First-principles data

amorphous O-Ta (28.6 at.% Ta, balance O), In_Ta defect, site-averaged / HSE (remark: this method failed its lab check; a learned potential made the glass) / effective electron–electron correlation energy U (charge state -3) -0.86 eV
amorphous boron-carbon-hydrogen (37 at.% B, 31 at.% C and 32 at.% H, 2.208 g/cm3) / r2SCAN+rVV10 (remark: a learned potential made the glass; the glass is under strong stress) / high-frequency relative permittivity (ε_∞) 9.09 / static dielectric constant 13.2
amorphous Si72H23N5 at 2.150 g/cm³ / r2SCAN+rVV10 (remark: a learned potential made the glass; this method failed its lab check; its conductivities tend to be low) / Allen–Feldman thermal conductivity κ_AF at T = 600 K 0.617 W/m-K
amorphous Se₀.₄₇Ge₀.₂₁In₀.₂P₀.₁₂ / r2SCAN+rVV10 (remark: a learned potential made the glass) / harmonic lattice specific heat C_V at 500 K 0.309 J g⁻¹ K⁻¹ / harmonic lattice specific heat C_V at 600 K 0.311 J g⁻¹ K⁻¹
amorphous Si₀.₅Al₀.₂₉Hf₀.₂₁O₁.₈₆ / r2SCAN+rVV10 (remark: a learned potential made the glass) / κ_min (Cahill-Pohl, 300 K) 1.1 W/m-K / Cahill minimum lattice thermal conductivity κ_min at high temperature 1.2 W/m-K / longitudinal sound velocity v_l 5.58 km/s / shear wave velocity 3.24 km/s
amorphous Ta₀.₆₇Ti₀.₁₃Ge₀.₁₂Hf₀.₀₈O₂.₃₃ / r2SCAN+rVV10 (remark: a learned potential made the glass; this method failed its lab check; its conductivities tend to be low) / Allen–Feldman thermal conductivity κ_AF at T = 600 K 0.839 W/m-K
amorphous magnesium silicon titanium oxynitride (Si/(Mg+Si+Ti) = 0.37, Ti/(Mg+Si+Ti) = 0.08, N/(N+O) = 0.36) / a learned potential / ρ 2.927 g/cm³ / number density n 84.716 atoms/nm³ / mean coordination of the cations 4.517
amorphous S-Ge-Se-P (30 at.% Ge, 20 at.% Se and 10 at.% P, balance S) / r2SCAN+rVV10 (remark: a learned potential made the glass; its conductivities tend to be high) / κ_min (Cahill-Pohl, 300 K) 0.39 W/m-K / Cahill minimum lattice thermal conductivity κ_min at high temperature 0.40 W/m-K / longitudinal sound velocity v_l 2.98 km/s / shear wave velocity 1.69 km/s